r2SCAN meta-GGA gives an O atom (neighbours Zn at 1.95 Å (which has 4 O), Zn at 1.97 Å (4 O), Zn at 1.97 Å (4 O), Zn at 2.13 Å (4 O); 2.77 Å from the defect) at interstitial H (charge -1; as H on metal; nearest metals Zn at 1.7 Å, Zn at 1.8 Å, Zn at 2.9 Å, Zn at 2.9 Å and In at 3.1 Å) in amorphous In-Ga-Zn oxide (In:Ga:Zn = 5:1:6) (remark: not checked against measurements; a learned potential made the glass; usually not the lowest form at this charge; without the cell's charged background, about 0.2 eV higher per unit of positive charge; with the core hole its sign may differ) an O 1s XPS binding energy shift (initial-state approximation) referenced to the mean of all O sites in the defect-free film of 0.07 eV and an initial-state O 1s core-level shift (CLS) from the same atom's binding energy in the pristine structure of -0.32 eV. rev-vdW-DF2 predicts that CH3C(C)C(C)CH3 adsorbed on Ru/Si-terminated CsCl-type RuSi(110) precovered with 14.4 Si per nm² (0.97 nm² cell) (remark: this method missed its lab check on clean surfaces; the surface itself rearranges; the layer rearranges into a higher form than its reference, and a lower one may exist) has an E_f (vs. CH4(g), H2(g)) of 5.90 eV and a change in adsorbate binding energy from the clean surface (positive = weakened, negative = strengthened) of -0.24 eV. HSE06 on r²SCAN+rVV10 geometries predicts that Sr/W co-doped tetragonal ZrO2 (P42/nmc) with 3.12% Sr and 3.12% W on the cation sites (stress-free, one quasi-random Zr30SrWO64 cell) (remark: not checked against measurements) has a calculated band-gap energy (counting any defect levels) of 4.39 eV. ωB97X-D3(BJ) gives the gas-phase oxidative addition RhCl3 + CH4 → RhH(CH3)Cl3 (remark: a ground state's spin is unsure) a Hirshfeld charge of Rh in the first reactant of 0.47 e. rev-vdW-DF2 gives Zr_Cu in Cu(110) (site depth 3.7 Å) (remark: this method missed its lab check on pure metals) a reaction energy ΔE for host + Zr(s) → Zr-substituted host + Cu(s) of 0.44 eV. ωB97M-V//ωB97X-D3(BJ) gives gas-phase CH3CH2I activation by RuCl2(CO)2 through oxidative addition to yield Ru(C2H5)Cl2I(CO)2 (remark: this method missed its lab check on transition metals' reaction enthalpies; a species has a lower, rearranged form) an enthalpy change of the reaction at 298 K of -11.1 kJ mol⁻¹, a reaction Gibbs free energy (T = 100 °C, p = 1 bar) of 60.2 kJ mol⁻¹, a reaction Gibbs free energy (T = 200 °C, p = 1 bar) of 79.1 kJ mol⁻¹, a reaction Gibbs free energy (T = 300 °C, p = 1 bar) of 97.6 kJ mol⁻¹ and a reaction Gibbs free energy (T = 400 °C, p = 1 bar) of 115.9 kJ mol⁻¹. r²SCAN ΔSCF on r²SCAN+rVV10 geometries gives a surface O atom (bonded to 4 La; 1.1 Å below the adsorbate-free surface's top heavy atom) beside reacted SiHCl3 (split into Cl2HSi (on La and O) and Cl (on La)) on clean h-La2O3(0001) surface (coverage 0.83 per nm²) (remark: its lab check passed, but had no case like this; the substrate's O line converged slowly; other products may be lower) a ΔBE_initial(O 1s) vs. substrate peak of -0.34 eV. binary-encounter-Bethe (BEB) theory on G0W0 levels//ωB97X-D3(BJ) gives gaseous Te(CF3)Cl (name: chloro(trifluoromethyl)tellurium) (remark: not checked against measurements) an electron-impact TICS at 70 eV of 12.7 Å², an electron-impact TICS at 100 eV of 12.6 Å², an electron-impact TICS at 200 eV of 10.4 Å², an electron-impact TICS at 500 eV of 6.35 Å² and an electron-impact TICS at 1000 eV of 3.92 Å². optB88-vdW//rev-vdW-DF2 predicts that the reaction Ni(iPr-dad)2(g) + 25 O3(g) → Ni(s) + 12 CO2(g) + 4 HCN(g) + 13 H2(g) + 25 O2(g) + H2O(g) (iPr-dad: 1,4-diisopropyl-1,4-diazabutadiene) (remark: this method missed its lab check, putting depositions too far uphill) has a ΔE_elec of reaction of -74.28 eV, a Gibbs free energy of reaction at 200 °C and 1 bar partial pressure of each gas of -96.02 eV, a Gibbs free energy of reaction at 300 °C and 1 bar partial pressure of each gas of -100.04 eV and a Gibbs free energy of reaction at 400 °C and 1 bar partial pressure of each gas of -104.04 eV. r2SCAN meta-GGA predicts that an O atom (bonded to 3 In; 3.86 Å from the defect) at an O vacancy holding one H (charge -1; as H on metal; the missing O was bonded to 4 In; nearest metals In at 2.0 Å, In at 2.2 Å, In at 2.4 Å, In at 2.6 Å and Ga at 3.4 Å) in amorphous In-Ga mixed oxide with a molar In-to-Ga ratio of 2:1 (remark: such values missed their lab check; a learned potential made the glass; it may ionize in a larger cell; metals trap two of the electrons, and in HSE06 such forms are almost never as stable as charge +1; includes a lasting rearrangement of the glass) has a C_Q (e²qQ/h) of ¹⁷O of 4.09 MHz and an asymmetry parameter of the nuclear quadrupole interaction of 0.53. LC-ωPBE-D3(BJ)/SMD//B3LYP-D4 gives Si–H bond breaking in the silicon cluster model Si(SiH3)2(OH)–H by neutral HF and the H3O⁺ cation in aqueous solution (3 further explicit waters, etchant at 1 mol/L, its parts already together, an alternative to the lowest path found, associative path) (remark: this method missed its lab check) an effective activation Gibbs energy at 25 °C (maximum rise above the lowest preceding minimum, reactants included) of 80.0 kJ mol⁻¹. r²SCAN ΔSCF on r²SCAN+rVV10 geometries gives a surface Ru atom (bonded to O and 9 Ru, and to C of the adsorbate; 1.1 Å below the adsorbate-free surface's top heavy atom; one of 2 alike) beside intact adsorbed CF on (2×2)-O/Ru(0001) (0.25 ML, hcp hollow) (coverage 0.99 per nm²) (remark: its lab check passed, but had no case like this; at best metastable, as a reacted form is lower) a Ru 3d5/2 binding energy (referenced to the Fermi level, calibrated to one measured line) of 280.11 eV, a Ru 3d5/2 BE shift from the substrate signal of 0.12 eV, a ΔBE_initial(Ru 3d5/2) vs. substrate peak of 0.14 eV and a Ru 3d5/2 final-state shift vs. the substrate line of -0.02 eV.